DFT results

Pt₅Si₂ (1 0 5) (I4/mcm, tetragonal) by r2SCAN → surface energy 1.74 J/m2